Within hybrid DFT (HSE06), Ni substituting for Li (site 2 of 2) in Li3AlGa2O6 (C2/m) (1 in 12) (remark: doubtful: it includes the strain energy of another functional's geometry) is found to have a substitution energy of 3.5 eV.
A N atom occupying a Ge lattice site (N_Ge) (site 1 of 2) in ordered Ge0.375Si0.625 (I-42m) (1 in 12) was studied in PET-MAD-S 1.6 (machine-learned potential), where its substitution energy equals 1.6 eV.